* ordered Sc0.5In0.25Ga0.25N in #160: DFT (r2SCAN) (remark: doubtful) Tr(κL)/3 at 300 K 5.392 W m-1 K-1, c-axis κ_lat at 300 K 3.068 W m-1 K-1, mean κ_lat of the monoisotopic crystal at T = 300 K 5.402 W m-1 K-1
* CdNa2Se2 in #156: DFT (r2SCAN) Tr(κL)/3 at 300 K 1.365 W m-1 K-1, κL (⊥ c, 300 K) 1.565 W m-1 K-1, c-axis κ_lat at 300 K 0.965 W m-1 K-1, mean κ_lat of the monoisotopic crystal at T = 300 K 1.373 W m-1 K-1